crystal  space group  case  theory  remark  result
atomic H adsorbed on Si-terminated NbSi2(10-12) precovered with 11.7 H per nm²  -  1.53 nm² cell  rev-vdW-DF2  this method missed its lab check on clean surfaces  formation energy (against H2(g)) 0.07 eV; change in adsorption energy from the clean surface (positive if weaker) 0.52 eV
the reaction NiCp(NO)* → Ni(cyclo[CCHCHCHCH])(NO)* + H* on Si-terminated NiSi2(111) precovered with 7.8 Cl per nm²  -  1.15 nm² cell  harmonic transition-state theory on r²SCAN+rVV10//rev-vdW-DF2  the same calculation in rev-vdW-DF2 missed its lab check on clean surfaces' barriers; an adsorbed state may be short-lived; the surface itself rearranges; the layer rearranges into a higher form than its reference, and a lower one may exist; may be too fast, as any rise to the separated fragments isn't counted  log10 of the forward rate constant in s⁻¹ (200 °C) -11.7; log10 of the forward rate constant in s⁻¹ (300 °C) -7.6; log10 of the forward rate constant in s⁻¹ (400 °C) -4.7
Ge(100)-(2×1):H with one H on each dimer atom  -  removal of one surface atom as GeH(g), surface area of 1.28 nm² per cell  rev-vdW-DF2//r²SCAN+rVV10  not checked against measurements; an upper bound  removal energy (at the easiest site found, with any ligands taken from the surface) 5.07 eV
reaction MoCp(CO)(NO)* → Mo(CO)(NO)* + (Cp)* on Mo(111)  -  -  RPBE//rev-vdW-DF2  DFT didn't follow the whole path  activation barrier from the adsorbed reactant 1.51 eV
gaseous Pd(OH)(Me-amd)⁺  -  doublet, cation of: (N,N'-dimethylacetamidinato)(hydroxo)palladium  PBE0-D3(BJ)//ωB97X-D3(BJ)  -  electronic energy of the quartet relative to the doublet 0.54 eV
amorphous mixed oxide of indium, gallium and zinc in the atomic proportions 1:4:1  -  O atom (bonded to 1 In and 2 Ga; 3.18 Å from the defect) at interstitial H (charge +1; as a hydroxyl; nearest metals Ga at 2.5 Å, Ga at 2.6 Å, Ga at 2.6 Å, Ga at 3.1 Å and Ga at 3.2 Å)  HSE06 on r²SCAN geometries  such values missed their lab check; a learned potential made the glass  quadrupole coupling C_Q of ¹⁷O 4.35 MHz
amorphous mixed oxide of indium, gallium and zinc in the atomic proportions 3:2:1  -  O atom (bonded to 2 In and 1 Ga; 2.69 Å from the defect) at an O vacancy holding one H (charge +1; as H on metal; the missing O was bonded to 3 In; nearest metals In at 2.0 Å, In at 2.5 Å, In at 3.2 Å, In at 3.3 Å and Ga at 3.5 Å)  r2SCAN meta-GGA  such values missed their lab check; a learned potential made the glass  quadrupole coupling C_Q of ¹⁷O 4.97 MHz; field-gradient asymmetry η 0.13
bare Cu(111) surface  -  ordered monolayer of the phosphonic acid C10H6F17O3P (R-PO(OH)2 → RPO3H* + ½ H2, R = 1H,1H,2H,2H-perfluorodecyl), 2.6 molecules/nm², 1 per cell  rev-vdW-DF2  -  mean number of bonds to the surface 2 per molecule; mean bond length from the molecule's O to the surface's Cu 2.00 Å
the gas-phase protolysis YCp3 + HCOOH → Y(HCOO)Cp2 + CpH  -  -  transition-state theory with Eckart tunneling on ωB97M-V//ωB97X-D3(BJ)  this method missed its lab check on rates; overstated, as the saddle lies below the reactants  log10 of the reaction probability per collision (100 °C, high-pressure limit) -2.1; log10 of the reaction probability per collision (200 °C, high-pressure limit) -2.7; log10 of the reaction probability per collision (300 °C, high-pressure limit) -3.1; log10 of the reaction probability per collision (400 °C, high-pressure limit) -3.4
reactant complex of the gas-phase ligand exchange Cu(iPr-amd) + BCl3 → CuCl + BCl2N(C(CH3)(NCH(CH3)2))(CH(CH3)2)  -  singlet; iPr-amd: N,N'-diisopropylacetamidinate  r²SCAN-D4//ωB97X-D3(BJ)  not checked against measurements  enthalpy at 298 K relative to the separated reactants -147.8 kJ/mol
PtAl2  Fm-3m  K on Pt's site  r2SCAN meta-GGA  -  Bader charge of K 0.64 e; magnetic moment of K 0 μB; relaxation volume 33.6 Å³; shortest K-Al distance 3.18 Å
the gas-phase protolysis Mo(CH2CHCH2)Cp(CO)2 + HN(CH3)2 → Mo(N(CH3)2)Cp(CO)2 + CH3CHCH2  -  -  ωB97X-D3(BJ)  -  Mo-C distance (reacting bond in the first reactant) 2.20 Å; Mo-C Mayer bond order (reacting bond in the first reactant) 1.98; Hirshfeld charge on the Mo in the first reactant 0.38 e; H-N distance (reacting bond in the second reactant) 1.01 Å; H-N Mayer bond order (reacting bond in the second reactant) 0.98
hydroxylated alpha-Al$_{2}$O$_{3}$ (0001) carrying 15.3 × 10¹⁴ bridging OH/cm²  -  band of the O-H stretch of hydrogen-bonded OH bonded to two Al and Ru (the higher in wavenumber of 2 such; one mode per cell) at the reacting site after the step O-H* + RuCp2 → O-Ru(C5H5)* + CpH, in-plane cell area of 1.4 nm²  rev-vdW-DF2  such values missed their lab check in r2SCAN+rVV10; the product may have lower forms  harmonic wavenumber 3481 cm-1
baddeleyite (zirconium(IV) oxide)  -  Al substituting for Zr complexed with Ta substituting for Zr, charge -1, spin 1/2, about C1 symmetry, nucleus: Zr with 7 O at 2.06 to 2.34 Å, 3.24 Å from the atom with the most spin  HSE06 hybrid DFT  -  net spin on the atom (in its Voronoi cell) 0.068 electrons; net s spin on the atom (in its PAW sphere) 0.004 electrons; net d spin on the atom (in its PAW sphere) 0.047 electrons; net f spin on the atom (in its PAW sphere) 0.001 electrons
Al(CH$_{3}$)$_{2}$Cl + HBr → Al(CH$_{3}$)$_{2}$Br + HCl (gas-phase protonolysis)  -  -  ωB97X-D3(BJ)  -  Al-Cl distance (reacting bond in the first reactant) 2.11 Å; Al-Cl Mayer bond order (reacting bond in the first reactant) 1.14; Hirshfeld charge on the Al in the first reactant 0.58 e; H-Br distance (reacting bond in the second reactant) 1.42 Å; H-Br Mayer bond order (reacting bond in the second reactant) 0.99
amorphous In-Zn oxide (In:Zn = 1:2)  -  O atom (bonded to 2 In and 2 Zn at 1.95 to 2.51 Å), defect-free, quenched sample 6  LAK on r²SCAN geometries  such values missed their lab check; a learned potential made the glass; the sign means little, as η is near 1  quadrupole coupling C_Q of ¹⁷O 2.67 MHz